DFT results

At the DFT (PBEsol) level, the (11-20) face of Sc4C2SbTe in P-6m2, #187 (5.2 Å thin film) shows a work function Φ of 3.80 eV. At the DFT (PBEsol) level, the (110) surface of RhZn8 in I4/mmm (11.5 Å film) (remark: doubtful) shows a density of states N(E) averaged over approximately E_F ± 0.2 eV of 0.340 states/eV per atom. According to DFT (r2SCAN), the (11-20) face of Bi2AuPt in R-3m, #166 (4.0 Å thin film) has a density of states N(E) averaged over approximately E_F ± 0.2 eV of 0.394 states/eV per atom. At the rMS-RPBEl level, the (1 0 0) face of SnAlZn2Ba in I4mm, #107 (6.9 Å thin film) (remark: doubtful: it includes the strain energy of another functional's geometry) shows a specific surface energy of 0.71 J/m^2.